Computed values

| crystal | symmetry | case | functional | remark | result |
|---|---|---|---|---|---|
| InAlS2 | I4/mcm | - | PET-MAD-S 1.6 (machine-learned potential) | - | bulk elastic modulus 39 GPa |
| RhPtPdSn | Pmmm | neutral Sn_Rh center, 32-atom supercell, elemental reference states | HSE06 | doubtful: it includes the strain energy of another functional's geometry | formation energy -0.50 eV |
| HfMn4Al | F-43m | neutral Hf vacancy, 24-atom cell | LDA | - | N(E) within ~0.4 eV of EF 1.325 states/eV per atom; spin polarization near EF 7.14 %; maximum local spin moment 0.387 μB |
| Hf6RhSn2 | P-62m | - | PBEsol | - | N(E) within ~0.4 eV of EF 0.817 states/eV per atom |
| Y6Ni6AlGa2 | Immm | - | BEEF-vdW | doubtful: it includes the strain energy of another functional's geometry | energy relative to the composition-weighted average of Y2Ni2Ga and Y2Ni2Al in their Immm forms -0.434 meV/atom |
| V3MnGa2C2 | P3m1 | - | HSE06 | - | N(E) within ~0.4 eV of EF 0.331 states/eV per atom; spin polarization near EF -26.77 %; maximum local spin moment 3.143 μB |
| SiTe2 | - | Al substituting for Si in a sheet, 1 in 8 | PET-OMAD-S (machine-learned potential) | - | substitution energy E_sub -0.71 eV |
| WMoSe2Te2 | Cm | - | MS2 | - | conduction-band effective mass 0.56 m₀ |
| LaPdSn | P31m | - | LDA | - | N(E) within ~0.4 eV of EF 0.418 states/eV per atom |
| Lu2Ge2O7 | C2/m | - | AM05 | doubtful | hole effective mass mh* harmonically averaged over directions 2.815 m₀ |
| Ti4Co7Ge6 | Im-3m | neutral V_Ge center, 34-atom host supercell | HISS | - | N(E) within ~0.4 eV of EF 0.245 states/eV per atom |
| BaC2(010) surface | C2/c | 7.1 Å thick layer | optB88-vdW | doubtful: the cells may differ in a second way, such as a distortion that only some of them made, so their differences needn't come from the stated change | ionization potential (IP) 4.18 eV |